Calculated properties

compound	system	theory	remark	defect formation energy at the lowest-energy site, q = +2 [eV]	defect formation energy at the lowest-energy site, q = 0 [eV]
oxygen vacancy (V_O) in low-density amorphous InGaZnO4 (ρ = 4.75 g/cm³)	mean over samples, Fermi level at the conduction band minimum, against ½O2	r2SCAN meta-GGA	a learned potential made the glass; not checked against measurements	2.56	2.59